Within r2SCAN on r2SCAN+rVV10 geometries, an O atom (in HO4Ru; bonded to Ru, and to 2 Si of the surface) of reacted RuO4 (split into HO3Ru (with H from the slab, on Si) and O (on Si)) on Si(110), with one H on each top Si atom (coverage 0.80 per nm²) (remark: other products may be lower) is found to have a Bader charge of O (ground state) of -1.62 e, a Bader charge of O (with the core hole, counting its charge) of -0.97 e and an adsorbate's gain of Bader electrons with the core hole (which overstates the charge transfer) of 0.38.
A surface O atom (bonded to Si, and to Sb of the adsorbate; 0.3 Å below the adsorbate-free surface's top heavy atom) beside the adsorbed product of the step O-Sb(OEt)2* + H → O-Sb(OEt)* + EtOH (earlier: Sb(OEt)3 binds at O-H and loses OEt as EtOH) on α-cristobalite SiO2(101) surface with 4.9 single silanol groups per nm² (θ = 0.61 nm⁻²) was studied in r2SCAN on r2SCAN+rVV10 geometries (remark: the product may have lower forms), where its Bader charge of O (ground state) equals -1.47 e.
The Li_{i}–Ti_{Hf} pair in monoclinic HfO2 (q = +1) was studied in r²SCAN, where its Bader charge of O (one atom 3.6 Å from the defect's centre) equals -1.36 e, its Bader charge of Hf (one atom 3.7 Å from the defect's centre) equals 2.63 e and its Bader charge of O (one atom 4.2 Å from the defect's centre) equals -1.35 e.
Within r²SCAN, La on Hf's site next to La on Zr's site in HfZrO4 (Pc) (polar orthorhombic phase, Hf and Zr in alternate (001) planes, charge 0, atom: O with 1 O at 1.50 Å, 2 Hf at 2.21 to 2.27 Å and 1 Zr at 2.40 Å, 4.5 Å from the defect) is found to have a Bader charge of O (ground state) of -0.74 e and a change in the Bader charge of O (from the perfect crystal) of 0.58 e.
Within r2SCAN on r2SCAN+rVV10 geometries, a surface O atom (bonded to Ge, and to Si of the adsorbate; 0.1 Å above the adsorbate-free surface's top heavy atom) beside the adsorbed product of the step O-H* + SiH2Cl2 → O-SiH2Cl* + HCl on Ge(100)(2×1) with 0.5 ML OH and 0.5 ML H paired on each dimer, with OH confined to one side of the row (θ = 0.78 nm⁻²) (remark: the product may have lower forms) is found to have a Bader charge of O (ground state) of -1.45 e and a Bader charge of O (with the core hole, counting its charge) of -0.86 e.
Within r²SCAN, an O atom (bonded to 2 Si at 1.61 to 1.67 Å with an angle of 126°; 2.4 Å from the defect's centre; 3.4 Å into the amorphous SiO2 from the electrode's outer plane) at an O vacancy (1.7 Å into the amorphous SiO2 from the electrode's outer plane) in a stack of amorphous SiO2 between W(110) electrodes with 1.8 more O per nm² (remark: one small model of the interface; the stack has a lower, rebuilt form) is found to have a Bader charge of O (ground state) of -1.67 e and a gain of electrons on the atom with a core hole (in the bands within about 1 eV of the Fermi level) of -0.01.
Within r2SCAN on r2SCAN+rVV10 geometries, a surface O atom (bonded to H and 3 La; donating an H bond to O; 0.8 Å below the adsorbate-free surface's top heavy atom) beside reacted HCOOH (split into CHO2 (on La) and H (on O)) on hydroxylated (0001) slab of hexagonal La2O3 (OH coverage: 10.0 nm⁻²) (θ = 0.83 nm⁻²) (remark: one of several forms of this termination; the surface is metastable, as it has a lower form; other products may be lower) is found to have a Bader charge of O (ground state) of -1.42 e.
The Nb_{Zr}–C_{O} pair in monoclinic ZrO2 (defect charge -1, O site with CN = 4, host d(O–Zr) = 2.15–2.27 Å) was studied in r²SCAN, where its Bader charge of O (mean over 2 atoms 3.2 Å from the defect's centre) equals -1.29 e, its Bader charge of O (mean over 2 atoms 3.4 Å from the defect's centre) equals -1.30 e, its Bader charge of O (one atom 3.5 Å from the defect's centre) equals -1.36 e, its Bader charge of O (one atom 3.7 Å from the defect's centre) equals -1.36 e, its Bader charge of O (one atom 4.4 Å from the defect's centre) equals -1.30 e and its Bader charge of O (one atom 4.7 Å from the defect's centre) equals -1.30 e.
An O atom (in a molecule with no bond to the surface; bonded to H and O; accepting an H bond from O, donating an H bond to O) of intact adsorbed H2O2 on hydroxylated α-Al2O3(0001) surface with 15.3 bridging OH groups per nm² (θ = 0.73 nm⁻²) was studied in r2SCAN on r2SCAN+rVV10 geometries, where its Bader charge of O (ground state) equals -0.67 e.
An added O atom (bonded to 6 Ti at 2.15 to 2.48 Å; 4.4 Å into the electrode from the electrode's outer plane) at O on N's site (4.4 Å into the electrode from the electrode's outer plane) in a stack of TiN(001)/m-HfO2(010)/TiN(001) stack with 7.5 extra O atoms per nm² was studied in r²SCAN (remark: one small model of the interface), where its Bader charge of O (ground state) equals -1.42 e.
Within r²SCAN, an excess oxygen atom in a-TaB2 (in one cell, at the most stable site, with nearby atoms B 1.49, Ta 2.07, Ta 2.14, Ta 2.17 Å away) (remark: a most stable site has a host atom moved to another place, and a lower one may have been missed; a learned potential made the glass) is found to have a Bader charge of O of -1.45 e, a rough partial volume of O of 7.1 Å³ and a largest displacement of a host atom (one of B) of 3.19 Å.
A surface O atom (bonded to H and 3 In; 0.1 Å above the adsorbate-free surface's top heavy atom) beside reacted H2S (split into SH (on In) and H (on O)) on bare (111) slab of bixbyite-phase In2O3 (θ = 0.56 nm⁻²) was studied in r2SCAN on r2SCAN+rVV10 geometries (remark: other products may be lower), where its Bader charge of O (ground state) equals -1.32 e and its Bader charge of O (with the core hole, counting its charge) equals -0.85 e.
Zr on Y's site in cubic Y2O3 (Ia-3) (charge -1, on the Y site with 6 O at 2.25 to 2.33 Å) was studied in r²SCAN, where its Bader charge of O (one atom 5.4 Å from the defect's centre) equals -1.47 e.
Within r2SCAN on r2SCAN+rVV10 geometries, a surface O atom (bonded to Ta, and to Al of the adsorbate; 1.2 Å below the adsorbate-free surface's top heavy atom) beside the adsorbed product of the step O-H* + AlEt3 → O-AlEt2* + C2H6 on amorphous Ta2O5 bearing 4.7 OH groups per square nanometer (θ = 0.79 nm⁻²) (remark: one small patch, and a learned potential made the glass; the surface is metastable, as it has a lower form; the product may have lower forms) is found to have a Bader charge of O (ground state) of -1.27 e and a Bader charge of O (with the core hole, counting its charge) of -0.77 e.
Within r2SCAN on r2SCAN+rVV10 geometries, an O atom (bonded to C, and to Si of the surface; accepting an H bond from O) of intact adsorbed acetone on amorphous Si2N2O surface with NH2, OH and NH densities of 1.7, 3.4 and 3.4 nm⁻², respectively (θ = 0.85 nm⁻²) (remark: one small patch, and a learned potential made the glass; the surface is metastable, as it has a lower form) is found to have a Bader charge of O (ground state) of -1.37 e, a Bader charge of O (with the core hole, counting its charge) of -0.79 e and an adsorbate's gain of Bader electrons with the core hole (which overstates the charge transfer) of 0.26.